DFT results

| crystal | symmetry | case | theory | remark | result |
|---|---|---|---|---|---|
| gaseous RuOCl4 | - | name: tetrachlorooxoruthenium | ωB97M-V//ωB97X-D3(BJ) | not checked against measurements; unsure, as CCSD(T) disagrees | vertical electron affinity (VEA) 4.04 eV; vertical photodetachment energy of the anion 5.14 eV |
| anatase TiO2 supercell of 16 formula units containing 3 substitutional Sc (Ti site) and 1 interstitial Sc | - | most stable of the configurations tested, unstressed | DFT (PBEsol) | the same calculation in r2SCAN+rVV10 missed its lab check; the rutile cell can't hold a distortion that may lower it; these methods wrongly put other TiO2 phases below rutile | ΔE_tot w.r.t. the rutile-type phase -27.0 meV per formula unit |
| dissociation of adsorbed MoO(OH)Br2 into adsorbed MoO2Br2 and H on Mo(321) | - | - | r2SCAN+rVV10//rev-vdW-DF2 | the same calculation in rev-vdW-DF2 missed its lab check | activation energy from the adsorbed reactant 0.58 eV |
| isolated neutral Mn–Hf diatomic system | - | lowest-lying state found, unrestricted orbitals | scalar-relativistic MP2 | unlike r2SCAN's | twice the total spin projection (2S_z) at 0.4 Å 1 |
| gas-phase reaction Rh(CH2CHCH2)(CO)2 + HCOOH → Rh(HCOO)(CO)2 + CH3CHCH2 | - | - | ωB97X-D3(BJ) | - | length of the first reactant's rhodium–carbon bond undergoing reaction 2.17 Å; Mayer bond index for the Rh-C bond that reacts in the first reactant 1.51; q_Hirshfeld(Rh) in the first reactant 0.16 e; H–O interatomic distance for the bond undergoing reaction in the second reactant 0.97 Å; Mayer bond order in reactant 2 of the H–O bond involved in the reaction 0.95 |
| amorphous InGaZnO4 | - | O atom (neighbours Zn at 1.91 Å (which has 4 O), Zn at 2.06 Å (5 O), In at 2.15 Å (5 O), In at 2.35 Å (6 O); 1.79 Å from the defect) at an O vacancy (charge +2; the missing O was bonded to 1 In, 1 Ga and 1 Zn; nearest metals In at 2.1 Å, Ga at 2.3 Å, Zn at 2.4 Å, In at 3.0 Å and In at 3.4 Å), 1 eV broadening, energy scale calibrated to ZnO's measured peak | r2SCAN with half a core hole | such values missed their lab check; a learned potential made the glass | photon energy at which the O K-edge absorption cross section first reaches 0.25 Mb 531.33 eV; centroid energy of the O K-edge absorption spectrum between 528 and 548 eV 538.31 eV; location of the 1st of 3 maxima in the O K-edge absorption cross-section 534.2 eV; O K-edge absorption peak energy (2nd of 3 peaks) 537.2 eV; O K-edge XANES peak position (peak 3 of 3) 541.6 eV |
| β-gallium sesquioxide | - | nitrogen on the oxygen site paired with titanium on the gallium site, most stable configuration of each charge state | DFT (r2SCAN) | not checked against measurements | lowest eigenvalue of the elastic dipole tensor in charge state 0 (positive for lattice expansion) 2.1 eV; intermediate eigenvalue of the elastic dipole tensor in charge state 0 (positive for lattice expansion) 3.2 eV; highest principal component of the elastic dipole tensor, P_max (charge state 0, positive for expansion of the host) 3.4 eV |
| a-InGaO (In:Ga = 1:5) | - | Ga atom (neighbours O at 1.88, 1.90, 1.98 and 2.01 Å; H at 1.67 Å; nearest metal Ga at 2.95 Å; 1.67 Å from the defect) at an O vacancy holding one H (charge -1; as H on metal; the missing O was bonded to 1 In and 3 Ga; nearest metals Ga at 1.5 Å, Ga at 2.1 Å, Ga at 2.1 Å, In at 2.3 Å and In at 3.5 Å) | HSE06 on r2SCAN geometries | such values missed their lab check; a learned potential made the glass; metals trap two of the electrons, and in HSE06 such forms are almost never as stable as charge +1 | nuclear quadrupole coupling constant C_Q of ⁷¹Ga 17.3 MHz; asymmetry parameter of the nuclear quadrupole interaction 0.22 |
| wurtzite zinc monoxide | No. 186 | antimony on the zinc site, most stable configuration of each charge state | DFT (r2SCAN) | not checked against measurements | lowest principal value of the force dipole tensor at defect charge q = +1, Fermi level at the top of the valence band (positive when it dilates the crystal) 8.6 eV; intermediate principal value of the force dipole tensor (elastic dipole, positive for dilation of the crystal) in the +1 charge state, EF at the valence band top 12.6 eV; maximum eigenvalue of the elastic dipole tensor Pij for q = +1 and EF = E_VBM (positive = expansive) 12.8 eV |
| AlN(10-10), with one OH on each top Al and one H on each top N, after adsorbing 1.1 HF per nm² | - | reaction HF(g) → HF(surface, split or whole), cell area 0.93 nm² | rev-vdW-DF2//r2SCAN+rVV10 | not checked against measurements; a rebuilt layer, which a real surface needn't reach; the starting surface has a lower form | average reaction energy from zero to this coverage -2.37 eV |
| diamond cubic Si | Fd-3m | In on Si's site next to N on Si's site, charge 0, atom: Si with 1 N at 1.91 Å and 3 Si at 2.38 to 2.43 Å, 1.9 Å from the defect | PBEsol ΔSCF on r2SCAN geometries | such values missed their lab check; one k-point can split like atoms by about 0.3 eV; the frozen core may make Si's shifts 10 to 20% too large | Si 2p BE shift vs. pristine crystal 1.02 eV |
| gaseous CrCl4⁻ | - | quartet, anion of: chromium tetrachloride | ωB97X-D3(BJ) | - | zero-point energy 0.128 eV; lowest harmonic wavenumber ν̃_min 65 cm⁻¹; highest normal-mode frequency (harmonic) 433 cm⁻¹ |